| Crystal | Space group | System | Functional | Result |
|---|---|---|---|---|
| Br9 Nb2 Rb3(10-11) surface | P63/mmc, no. 194 | Br termination above Rb | r²SCAN+rVV10 | surface energy 0.2 J/m² |
| Cl5 O2 U2(100) surface | Cmmm, no. 65 | 2 Cl termination above U2O2Cl | r2SCAN | tensile surface stress averaged over directions 0.0 N/m |